First-principles data

crystal & space group & system & experimental value & method & remark & result \\
\hline
NiSi & Pmmn & +1.2% uniaxial strain along [010] & - & MACE-MPA-0 (machine-learned potential) & doubtful: it relaxed to a cell whose proportions differ from the given one's by over 8% & lowest zone-center optical phonon frequency (negative if imaginary) 153.9 cm⁻¹ \\
Ba$_2$AgSb & Fm$\bar{3}$m, #225 & [110], [001] shear strain component = +3.38% & - & AM05 & - & lowest zone-center optical phonon frequency (negative if imaginary) 48.78 cm⁻¹ \\
AlBN$_2$ & P$\bar{4}$m2, #115 & biaxial ε$_∥$ = -3.6%, (001) plane & - & DFT (LDA) & - & lowest zone-center optical phonon frequency (negative if imaginary) 420.4 cm⁻¹; mean high-frequency relative permittivity 4.808; direction-averaged n(0) 2.193; refractive index difference n$_e$ − n$_o$ 0.059 \\
Zn$_2$SeTe & R3m, #160 & +2% axial strain along [0001] at fixed cross-section & - & Stillinger-Weber (force field) & - & lowest zone-center optical phonon frequency (negative if imaginary) 75.76 cm⁻¹ \\
Ti$_2$SiGe & P$\bar{6}$m2, #187 & biaxial ε$_∥$ = -0.8%, (0001) plane & - & DFT-r2SCAN & - & lowest zone-center optical phonon frequency (negative if imaginary) 185.1 cm⁻¹ \\
InGaSb2 & P3m1 & - & - & MACE-MPA-0 (machine-learned potential) & - & lowest zone-center optical phonon frequency (negative if imaginary) 32.58 cm⁻¹ \\
BaSe3 & P-421m & +2.25% biaxial strain in the (001) plane, other dimensions held & - & DFT-r2SCAN & - & lowest zone-center optical phonon frequency (negative if imaginary) 50.93 cm⁻¹ \\
rock-salt InN & Fm-3m & -0.8% uniaxial strain along [001] & - & GFN1-xTB (tight binding) & - & lowest zone-center optical phonon frequency (negative if imaginary) 251.5 cm⁻¹ \\
hcp Hf & P6$_3$/mmc, #194 & - & - & AM05 & - & lowest zone-center optical phonon frequency (negative if imaginary) 79.51 cm⁻¹ \\
CaZrP$_2$ & R$\bar{3}$m, #166 & - & - & MACE-MPA-0 (machine-learned potential) & - & lowest zone-center optical phonon frequency (negative if imaginary) 135.1 cm⁻¹ \\
CoCuAl$_2$ & P3m1, #156 & - & - & EAM (force field) & doubtful: it relaxed to a cell whose proportions differ from the given one's by over 8% & lowest zone-center optical phonon frequency (negative if imaginary) 28.43 cm⁻¹ \\
Mo$_3$S$_4$Se$_2$ & - & 2D slab, strained +0.5% along both in-plane axes & - & Stillinger-Weber (force field) & - & lowest zone-center optical phonon frequency (negative if imaginary) 108.3 cm⁻¹ \\
LuYAl₂O₆ & No. 44 & - & - & MACE-MPA-0 (machine-learned potential) & - & lowest zone-center optical phonon frequency (negative if imaginary) 64.24 cm⁻¹ \\
HfZrSe4 & P-4m2 & - & - & DFT-PBEsol & - & lowest zone-center optical phonon frequency (negative if imaginary) -48.17 cm⁻¹ \\
1T-PtSe2 & P-3m1 & at 1 GPa & - & PBE+D3(BJ) & - & lowest zone-center optical phonon frequency (negative if imaginary) 161.0 cm⁻¹ \\
Ba$_2$PbNbO$_6$ & P4/mmm, #123 & - & - & MACE-MPA-0 (machine-learned potential) & - & lowest zone-center optical phonon frequency (negative if imaginary) -238.1 cm⁻¹ \\
B2 CoGa & Pm-3m & -1.2% uniaxial strain along [110] & - & DFT-PBE & - & lowest zone-center optical phonon frequency (negative if imaginary) 225.0 cm⁻¹ \\
MgGeN$_2$ & R$\bar{3}$m, #166 & +0.8% uniaxial deformation along [0001] & - & DFT-PBE & - & lowest zone-center optical phonon frequency (negative if imaginary) 198.7 cm⁻¹; mean high-frequency relative permittivity 6.414; direction-averaged n(0) 2.533; refractive index difference n$_e$ − n$_o$ -0.210 \\
CuAlNBr & I212121 & - & - & PET-MAD-S 1.6 (machine-learned potential) & - & lowest zone-center optical phonon frequency (negative if imaginary) 79.29 cm⁻¹ \\
HfTa3C4 & Pm-3m & at 5 GPa & - & DFT-r2SCAN & - & lowest zone-center optical phonon frequency (negative if imaginary) 153.3 cm⁻¹ \\
otavite (CdCO$_3$) & R$\bar{3}$c, #167 & biaxial ε$_∥$ = -3.6%, (10$\bar{1}$0) plane & unstrained CdCO3 (otavite, calcite type, R-3c): refractive index = 1.851 (at 589 nm, in the basal plane) & DFT-PBE & - & lowest zone-center optical phonon frequency (negative if imaginary) 80.17 cm⁻¹; mean high-frequency relative permittivity 3.350; direction-averaged n(0) 1.830 \\
Mg3Cd3As4 & P-42m & - & - & DFT-PBEsol & - & lowest zone-center optical phonon frequency (negative if imaginary) -51.18 cm⁻¹ \\
BiSbS$_3$ & R3m, #160 & - & - & MACE-MPA-0+D3(BJ) (machine-learned potential) & - & lowest zone-center optical phonon frequency (negative if imaginary) 47.69 cm⁻¹ \\
ScBP$_2$ & Cm, #8 & - & - & MACE-MPA-0 (machine-learned potential) & - & lowest zone-center optical phonon frequency (negative if imaginary) 85.48 cm⁻¹ \\